DFT results

crystal; symmetry; system; functional; DOS within ~0.4 eV of EF [states/eV per atom]
Mo2 Nb1 W5; C2/m, No. 12; neutral Vac(W) (next to 2 Mo, 1 Nb and 5 W), 24-atom supercell; HISS; 0.419